HSE06 gives a Si vacancy near the interface of SiO2 on 4H-SiC(11-20) (3.8 Å into the 4H-SiC from interface 2, at a site bonded to 4 C) (remark: one site in one model) a net spin moment (charge state -3) of 1 μB, a shortest distance across the vacancy, C-C (charge state -3) of 3.32 Å and a largest Hirshfeld spin of one atom, on C (charge state -3) of 0.56 μB.

RPBE//rev-vdW-DF2 gives the reaction Co(EtCp)2* → Co(cyclo[C(CHCH3)CHCHCHCH])(EtCp)* + H* on Al/Co-terminated CoAl(110) precovered with 1.9 CH3CH(CH2)CH3 per nm² (1.6 nm² cell) (remark: the program warned about an electronic state; any barrier to entering the layer is left out) an energy of the transition state relative to the gas-phase reactant of 1.66 eV.